crystal	space group	system	theory	remark	result
aqueous reaction HF + H8O7Si5 (SMILES O[Si]12O[SiH2]O[SiH](O[SiH2]O1)O[SiH2]O2) → H9FO7Si5 (SMILES O[SiH2]O[SiH]1O[SiH2]O[Si](O)(F)O[SiH2]O1)	-	undissociated molecules at 1 mol/L in pure water, no explicit solvent	ωB97M-V/SMD//B3LYP-D4	checked against only a few measurements; the continuum hydrates HF too weakly	Gibbs energy of reaction at 25 °C -12.5 kJ/mol; electronic energy of reaction -55.1 kJ/mol
gas-phase reaction cyclo[C(CCH)CHCHCHCHCH] → cyclo[C(CCH)CHCHCCHCH] + H	-	-	CCSD(T)//PBE0-D3(BJ)	not checked against measurements	reaction enthalpy at 298 K 472.1 kJ/mol
SiMe3(OMe) adsorbed on Si(100)-(2×1), with one Cl on each dimer atom	-	coverage 0.85 per nm², intact	RPA@PBEsol//r2SCAN+rVV10	not checked against measurements	adsorption energy (negative if bound) -0.28 eV
ordered GeSe0.75S0.25	P-1	B_S, an ordered alloy	r2SCAN+rVV10 with HSE06 band edges	-	zero phonon line (electron capture at charge -1) 0.75 eV; relaxation energy (electron capture at charge -1) 0.19 eV; mean phonon energy (electron capture at charge -1) 25 meV; lower bound on the Huang Rhys factor (electron capture at charge -1) 7.6; classical barrier to nonradiative capture (electron capture at charge -1) 0.42 eV; emission width at 300 K (electron capture at charge -1) 0.24 eV
ZnO (wurtzite), Cd content 25% of cation sites	-	(0001) film at +1% biaxial strain, one quasi-random Zn36Cd12O48 cell, single domain	r2SCAN+rVV10	-	clamped-ion piezoelectric constant e33 -0.63 C/m²; internal-strain part of the piezoelectric constant e33 2.24 C/m²; clamped-ion elastic constant C33 266 GPa
Σ13 (510)[001] symmetric tilt grain boundary in CsCl-type RhAl	-	-	PBEsol + Landauer transport	the same calculation in r2SCAN missed its lab check on pure metals' clean boundaries	specific resistance 2.79 fΩ m²; mean electron reflection probability 56.9 %; Landauer conductance per area 0.2040 ×10¹⁵ S/m²
wurtzite-phase Zn0.67Mg0.33O with an uncompensated oxygen vacancy concentration of 4.17% of O sites	-	stress-free, one quasi-random Zn32Mg16O46 cell	DFT-r2SCAN	the same calculation in r2SCAN+rVV10 missed its lab check	optical permittivity perpendicular to c 3.83; optical permittivity along c 3.94
hydroxylated m-HfO2(-111) (2.3 terminal OH and 2.3 μ-OH per nm²)	-	band of the bend of OH bonded to two Hf (the higher in wavenumber of 2 such; one mode per cell) at the reacting site after the step O-H* + SiMe2(NMe2)2 → O-SiMe2(NMe2)* + HNMe2, 1.3 nm² cell	DFT-PBEsol	not checked against measurements; the product may have lower forms; rough, from few k-points	infrared intensity (per cell, summed over both in-plane directions) 150 km/mol
fourth transition state in the aqueous cleavage of the Zr-O bond of Zr(OH)3-OZr(OH)3 (a cluster model of ZrO2) by two HF	-	3 further explicit waters, etchant at 1 mol/L, its parts already together, a path on which the metal first binds the new group; at this point: Zr-O breaks	ωB97M-V/SMD//B3LYP-D4	-	Zr-O Wiberg bond order (bond to the leaving group) 0.06; intrinsic atomic orbital charge on the central Zr 1.85 e; intrinsic atomic orbital charge on the leaving O -0.70 e
monoclinic gallium oxide	-	C_O, on the O site with 3 Ga neighbours at a mean 1.87 Å, net spin 0 μB at charge +2 and 1 μB at charge +1, in a metastable form at charge +2	DD-r2SCAN	one charge is never the lowest (negative U); a lower electronic state was found	mass-weighted displacement ΔQ between the charge states (+2/+1) 3.28 amu^½ Å; largest displacement of an atom between the charge states (+2/+1) 0.24 Å
nickel disilicide (NiSi2)	-	(553) surface plane, fluorite structure, unreconstructed, terrace ending in a whole Si-Ni-Si layer, vicinal to (111), lowest-energy edge termination in PBEsol at midway chemical potentials, whose least coordinated atom is Ni with 6 neighbours, stoichiometric	r2SCAN+rVV10 on rescaled PBEsol geometries	not checked against measurements	surface energy 1.43 J/m2
aqueous equilibrium [MoO3(OH)]⁻ + H3PO4 + H2O ⇌ [MoO2(HPO4)(OH)(H2O)2]⁻	-	ligand, in any protonation state: phosphate	r2SCAN-D4/SMD//B3LYP-D4 with no outer waters	not checked against measurements, and ωB97M-V/SMD's mean absolute error on binding constants is 8.1 log units	log10 of the equilibrium constant at 25 °C 2.0
ZrO2:Al (Pca2₁, 6.25% cation-site substitution, 1.56% of O sites vacant for charge balance)	-	stress-free, one quasi-random Zr30Al2O63 cell, uniform polarization reversal with the polar and spacer layers swapping roles	r2SCAN+rVV10	this method missed its lab check; real films switch at far lower fields	intrinsic coercive field from the path's steepest slope (forward) 4.8 MV/cm; intrinsic coercive field from the path's steepest slope (backward) 2.6 MV/cm
bimolecular gas-phase abstraction step SiH3 + ScCl3 → SiH3Cl + ScCl2	-	-	ωB97X-D3(BJ)	-	Sc-Cl distance (reacting bond in the first reactant) 2.27 Å; Sc-Cl Mayer bond order (reacting bond in the first reactant) 1.09; Hirshfeld charge on the Sc in the first reactant 0.70 e
Al(CH3)Cl2 on Mo(111)	-	-	detailed balance with unit sticking on r2SCAN+rVV10//rev-vdW-DF2	the same calculation in rev-vdW-DF2 missed its lab check on binding energies	log10 of the desorption rate constant in s⁻¹ (200 °C) -24.3; log10 of the desorption rate constant in s⁻¹ (300 °C) -17.0; log10 of the desorption rate constant in s⁻¹ (400 °C) -11.9
surface decomposition of AlH2Br* to AlHBr* + H* on the Al termination of Al3Ti(110)	-	-	rev-vdW-DF2	this method puts whole depositions too far uphill	reaction energy (each species adsorbed separately) 0.04 eV
gas-phase dissociative ionization e⁻ + Te(iPr)F → TeF + iPr⁺ + 2 e⁻	-	-	ωB97M-V//ωB97X-D3(BJ)	not checked against measurements	thermochemical threshold energy at 0 K 9.37 eV
gas-phase ion-pair formation e⁻ + ScCl3(OMe2) → ScCl2(OMe2)⁺ + Cl⁻ + e⁻	-	-	B2GP-PLYP-D3(BJ)//ωB97X-D3(BJ)	not checked against measurements	thermochemical threshold energy at 0 K 7.73 eV
Sn-doped polar orthorhombic HfO2 (Pca2₁) with Sn on 25% of cation sites	-	stress-free, one quasi-random Hf24Sn8O64 cell	r2SCAN+rVV10	not checked against measurements	lattice constant a 5.266 Å; lattice constant b 5.005 Å; lattice constant c 5.058 Å
amorphous InGaZnO_x (In/Ga/Zn molar ratio 5/1/3)	-	O atom (bonded to 3 In and 1 Zn at 2.01 to 2.22 Å), defect-free, quenched sample 3	r2SCAN with semicore states	such values missed their lab check; a learned potential made the glass	quadrupole coupling C_Q of ¹⁷O 1.61 MHz
gas-phase ion-pair formation e⁻ + Re(O)Me → ReMe⁺ + O⁻ + e⁻	-	-	ωB97M-V//ωB97X-D3(BJ)	not checked against measurements; includes a large, rough spin-orbit shift	thermochemical threshold energy at 0 K 12.14 eV
4-atom Pt cluster on a free-standing MoS2 monolayer with 1/16 of the top-layer S atoms removed	-	unreacted with the surface	DFT-PBEsol	the same calculation in r2SCAN+rVV10 missed its lab check; the flat form isn't level	energy of the heaped or upright form less the flat-lying form -1.45 eV
NbCl5 + SiCl2 → Nb(SiCl3)Cl4 (insertion, gas phase)	-	-	PBE0-D3(BJ)//ωB97X-D3(BJ)	the same calculation in ωB97M-V missed its lab check on transition metals' reaction enthalpies	reaction enthalpy at 298 K -149.5 kJ/mol
β-phase ZrF4(100)	-	reaction Zr(OCH3)3* + F* + Si(CH3)3(OCH3)(g) → Zr(OCH3)4* + SiF(CH3)3(g) at a top Zr atom (originally bonded to 6 F), 1.54 nm² cell	r2SCAN+rVV10	not checked against measurements; a state may be metastable	reaction energy of the ligand's uptake -0.01 eV